Computed values

According to RPBE, migration of the C_N–V_N pair in rock salt zirconium nitride (path: the lowest for long-range travel) (remark: not checked against measurements) has an activation energy for migration of 4.47 eV.
According to r2SCAN+rVV10 with HSE06 band edges, a substitutional iridium impurity at the germanium site (IrGe) in rhombohedral germanium telluride (under the most favourable growth conditions for the dopant, Δμ_Ir = -1.45 eV and Δμ_Ge = -0.08 eV relative to the elemental phases) (remark: not checked against measurements) has a formation energy at the VBM for charge state +1 of 2.08 eV, a formation energy at the VBM for charge state -2 of 3.14 eV, a formation energy at the VBM for charge state -3 of 3.38 eV and a defect formation energy E^f for a mid-gap Fermi level of 2.30 eV.
At the RPBE//rev-vdW-DF2 level, the splitting of adsorbed BHN(C(CH3)(NCH3))(CH3) into surface-bound BH and N,N'-dimethylacetamidinate fragments on the (0001) face of ruthenium (Me-amd: N,N'-dimethylacetamidinate) (remark: not checked against measurements) shows a reaction energy at infinite separation of the adsorbed species of 0.45 eV.
According to r2SCAN-D4//ωB97X-D3(BJ), the gas-phase dissociative ionization e⁻ + Hf(CF3)(OMe)3 → Hf(CF3)(OMe)2 + OCH3⁺ (rearranged) + 2 e⁻ (remark: not checked against measurements) has a thermochemical threshold at 0 K of 12.68 eV.